Calculated properties

Formula, Space group, Case, Theory, Remark, Result
CuMoNbTi, No. 216, under biaxial strain of +0.5% in the (001) plane, optB88-vdW, -, "density of states within about 0.2 eV of the Fermi level 0.988 states/eV per atom; mean Fermi velocity 3.393 10⁵ m/s; energy relative to the unstrained cell 0.369 meV/atom; mean in-plane stress, positive in tension 0.765 GPa"
ordered LiCl0.75Br0.25, No. 221, under biaxial strain of +1.2% in the (001) plane, DSH+SOC, -, calculated smallest direct gap 8.835 eV
In7As2P5, No. 160, -, r2SCAN meta-GGA, -, calculated smallest direct gap 0.623 eV
Pd3Mg2Ca, No. 123, in the unit cell of CaMg2Ag3, r2SCAN meta-GGA, -, density of states within about 0.2 eV of the Fermi level 0.389 states/eV per atom
Al3NAs2, I-4m2, -, GGA-PBEsol, -, lowest optical phonon at the zone centre (negative if imaginary) 78.83 cm⁻¹; mean lattice thermal conductivity at 300 K 17.28 W/(m K); lattice thermal conductivity across the c axis at 300 K 20.47 W/(m K); mean lattice thermal conductivity at 300 K with a single isotope of each element 17.28 W/(m K)
ordered Sn0.75Si0.25STe, No. 1, -, r2SCAN+D3(BJ), -, mean distance from Sn to its 2 nearest neighbours 2.442 Å
AlCuNi, No. 63, under biaxial strain of -2.4% in the (010) plane, PET-OMat-S (machine-learned potential), -, "energy relative to the unstrained cell 12.96 meV/atom; mean in-plane stress, positive in tension -7.440 GPa"
GaZnAgSe3, No. 8, -, r2SCAN meta-GGA, without LO-TO splitting, top optical phonon 266 cm⁻¹